DFT results

ZrRhPdAu [Pmmm], -1.6% uniaxial strain along [010] by r2SCAN+SOC => electronic DOS in a window of about ±0.2 eV centered on the Fermi energy 0.171 states/eV per atom, average Fermi velocity 3.829 10⁵ m/s, strain energy Es 2.303 meV per atom, tension-positive uniaxial stress -2.821 GPa
CaIn2Te4 [I4/m] by DFT-HSE06 (remark: without LO-TO splitting) => highest-frequency Γ mode without LO–TO splitting 194 1/cm
HgGeSb2 [R-3m], on the lattice of InGeSb2 by PET-OMat-S (machine-learned potential) (remark: without LO-TO splitting) => highest-frequency Γ mode without LO–TO splitting 124 1/cm
Ag2FeVS4 [Amm2] by MACE-MPA-0 (machine-learned potential) (remark: not the ground state; doubtful) => formation enthalpy -0.35 eV per atom
chalcopyrite AgInSe2, +1.5% biaxial strain parallel to (110) by DFT-HSE06 => calculated direct band gap 0.950 eV, strain energy Es 2.944 meV per atom, mean in-plane normal stress in the tension-positive convention 1.107 GPa; vs experiment: unstrained AgInSe2 (chalcopyrite, I-42d): band gap 1.24 eV
ScAlTa2O8 [Imm2] by DFT-PBEsol => conduction-band effective mass 0.87 mₑ
HfZr3Ga2 [Fmm2] by DFT-PBEsol => incompressibility 118 GPa
Ca2AgSi [Fm-3m] by MS-PBEl => volume per atom 24.6 Å³ per atom
TaTiMn4 [F-43m] by PBEsol+DMFT => maximum dynamically screened moment of a d shell in the paramagnetic state 0.580 μ_B, largest instantaneous d-shell moment m_inst 2.057 μ_B, effective mass enhancement 1.553
Mg4TaVAs6 [Cm] by revM11 => calculated bandgap 5.17 eV
CuNbO3 [R-3] by MACE-MPA-0 (machine-learned potential) => softest optical mode frequency at q = 0 (negative if unstable) 70.74 1/cm
NaBaAgSnTeS3 [P1] by TASK => conduction-band effective mass 0.96 mₑ
PtZn2 [P-3m1] by CHGNet 0.3.0 (machine-learned potential) => softest optical mode frequency at q = 0 (negative if unstable) 56.48 1/cm
LiTlS [P3m1], under +2.25% shear between [0001] and [1-100] by DFT-r2SCAN => strain energy Es 0.105 meV per atom, shear stress τ 0.056 GPa
SrCdO2 [R-3m] by PET-OMat-S (machine-learned potential) => volume per atom 15.4 Å³ per atom
Ni7Ge [Fm-3m], +1.2% biaxial strain in the (001) plane by PET-OMat-S (machine-learned potential) => volume per atom 11.1 Å³ per atom
Hg2STe [P-4m2], +1% biaxial strain parallel to (001) by DFT-HSE06 => volume per atom 30.8 Å³ per atom
Li7Sb [P-6m2] by DFT-PBEsol => electronic DOS in a window of about ±0.2 eV centered on the Fermi energy 0.306 states/eV per atom
Ti2WMoC4 [P2/m] by DFT-HSE06 => calculated bandgap 0.00 eV
YPd2Ge2 [I4/mmm] by DFT-r2SCAN => softest optical mode frequency at q = 0 (negative if unstable) 76.77 1/cm
Hg2Zn3S2Te3 [Imm2] by DFT-r2SCAN (remark: doubtful: the gap is so narrow that the bands may be inverted) => harmonic mean of the directional hole effective masses 0.126 mₑ
CaRuCoAs2 [I-4m2] by HSE12+SOC (remark: doubtful: it relaxed to a cell whose proportions differ from the given one's by over 8%) => volume per atom 16.6 Å³ per atom
CaY2O4 [Cmcm] by DD-PBE0+SOC => calculated bandgap 5.57 eV
NiCuSn [I4/mmm] by DFT-PBEsol => volume per atom 14.4 Å³ per atom
GaAlAsBi [R3m], on the lattice of GaAlAsSb by DFT-HSE06 => calculated bandgap 0.00 eV
WAl [P4/nmm] by r2SCAN+D3(BJ)-ATM => ρλ along the c-axis 30.12 10⁻¹⁶ Ω m²
Li2Cd2PBi [R3m] by DFT-r2SCAN => formation enthalpy -0.41 eV per atom
HfSi4C3Ge2 [Cm] by DFT-HSE06 => electronic DOS in a window of about ±0.2 eV centered on the Fermi energy 0.156 states/eV per atom
Mn3ZnS2Te2 [Pm], under +3.6% shear between [001] and [010] by PBEsol+DMFT => calculated bandgap 1.83 eV
ZrTaGe2Si2 [C2/m] by DFT-r2SCAN => volume per atom 16.6 Å³ per atom
Al5PSb4 [I-4], +1.2% biaxial strain parallel to (001) by DFT-PBEsol => calculated direct band gap 1.556 eV
TiRhAg2 [I4/mmm], at 3 GPa by DFT (LDA) => volume per atom 14.6 Å³ per atom